Calculated properties

When a nanosheet of monoclinic Mo₄S₅Se₅W in Cm (1L nanosheet) is calculated with rev-vdW-DF2 (remark: doubtful), the IP is 5.8 eV.

We ran HSEsol on the (112̄0) surface of rhombohedral Mg₂STe₄Zn₃ in R3m (6.4-Å-thick slab) and found that its IP is 5.9 eV.

When the (110) surface of orthorhombic N₂OTaY in Pmc2₁ (9.4-Å-thick slab) is calculated with GGA-PBEsol, the IP is 5.8 eV.

When the (112̄0) surface of hexagonal AsAuCa in P6₃mc (4.4-Å-thick slab) is calculated with GGA-PBEsol, the IP is 4.1 eV.

When a sheet of Mo4TeSe2S5 is calculated with DFT-LDA (remark: doubtful), the IP is 5.7 eV.

We ran r²SCAN on the (100) surface of PbFCl-type gadolinium oxide chloride (3.9-Å-thick slab) and found that its IP is 7.2 eV.

When the (112̄0) surface of hexagonal LaNiSb in P6₃/mmc (8.7-Å-thick slab) is calculated with GGA-PBEsol, the IP is 3.9 eV.

We ran DFT-LDA on a sheet of ZrICl in C2/m (1 layer) and found that its IP is 4.2 eV.

We ran r²SCAN+rVV10 on the (110) surface of Cs2NaFeCl6 double perovskite in Fm-3m (10.9 Å film) and found that its IP is 6.6 eV.

When the (010) surface of monoclinic AuSe₃SrY in P2₁/m (10.2-Å-thick slab) is calculated with GAM, the IP is 5.2 eV.

We ran HSE12 on the (100) surface of monoclinic KLiTe₂Zn in C2/m (12.0-Å-thick slab) and found that its IP is 4.8 eV.

When the (010) surface of monoclinic Cl₂H₃Rb₅ in C2/m (6.5-Å-thick slab) is calculated with r²SCAN (remark: doubtful: the cells may differ in a second way, such as a distortion that only some of them made, so their differences needn't come from the stated change), the IP is 3.6 eV.

When the (010) surface of monoclinic GdO₂ in C2/m (7.8-Å-thick slab) is calculated with GGA-PBEsol, the IP is 4.1 eV.

When the (112̄0) surface of rhombohedral zinc carbodiimide in R3̄m (9.7-Å-thick slab) is calculated with r²SCAN, the IP is 5.7 eV.

We ran r²SCAN on the (100) surface of orthorhombic K₂O₄PTl in Imm2 (5.7-Å-thick slab) and found that its IP is 3.4 eV.

When a nanosheet of monoclinic S₇SeSn₂Zr₂ in Pm (2 monolayers) is calculated with vdW-DF2 (remark: doubtful), the IP is 6.7 eV.

We ran HISS on the (010) surface of In4AlN5 in Cm (6.9 Å film) and found that its IP is 6.1 eV.

When a film, in (001) orientation, of CaF₄Mg (~8 Å thick, indexed on the ordered crystal's axes, outermost F replaced by Br) is calculated with r²SCAN, the IP is 7.4 eV.

We ran r²SCAN+D3(BJ)-ATM on a nanosheet of monoclinic Se₃TeW₂ in P2/m (2 monolayers) and found that its IP is 4.7 eV.

When the (100) surface of GaAl3BAs5 in Imm2 (7.7 Å film) is calculated with r²SCAN, the IP is 5.2 eV.

When a sheet of ScInS3 in Cmc21 (1 layer) is calculated with rVV10, the IP is 6.6 eV.

When a nanosheet of monoclinic Se₂Te in C2/m (2 monolayers) is calculated with rVV10, the IP is 5.2 eV.

We ran r²SCAN+SOC on the (110) surface of cubic AuBiCa in F4̄3m (4.8-Å-thick slab) and found that its IP is 3.4 eV.

We ran AM05 on a substitutional arsenic impurity at the phosphorus site (As_{P}) in a sheet of Cl₂PRh (1 of 9 replaced) (remark: doubtful) and found that its IP is 6.7 eV.